formula & system & functional & remark & result \\
\hline
reaction Mo((CH3)3CN)2(N(CH3)2)2* → Mo(CH3C(CH2)(CH3)N)((CH3)3CN)(N(CH3)2)2* + H* on Si-terminated hexagonal MoSi2(10-11) & - & r²SCAN+rVV10//rev-vdW-DF2 & this method puts whole depositions too far uphill & reaction energy at infinite separation of the adsorbed species -0.79 eV \\
clean (0001) surface of ruthenium & reaction MoCl5 → MoCl4* + Cl* at a full inhibitor layer of acetylacetone (enol) (bound by Hacac → C5H7O2* + ½ H2; 2.5 per nm²), less one molecule per cell,, 1.57 nm² supercell & rev-vdW-DF2//r²SCAN+rVV10 & not checked against measurements & reaction energy from the separated reactants to the adsorbed products -4.65 eV \\
clean InP(110) & reaction Si (adatom) + In (top layer) → Si (top layer) + In (adatom) (an adatom's exchange into the top layer), 1.47 nm² cell & RPBE//r²SCAN+rVV10 & not checked against measurements & energy change of the reaction -1.45 eV \\
amorphous SiO2 with 4.1×10¹⁴ OH/cm² & reaction [C2H3O2]* + Ru(dmbd)(CO)3 → [C2H3O2]Ru(dmbd)(CO)2* + CO (Ru(dmbd)(CO)3 = tricarbonyl(2,3-dimethylbutadiene)ruthenium) at a full inhibitor layer of acetic acid (bound by AcOH + OH* → C2H3O2* + H2O; 3.4 per nm²), less one molecule per cell,, 1.45 nm² supercell & ωB97M-V//r²SCAN+rVV10 & not checked against measurements; one patch of a glass that a learned potential made; the slab has a lower form & reaction energy from the separated reactants to the adsorbed products 0.34 eV; reaction energy including product desorption, relative to the separated reactants 0.54 eV \\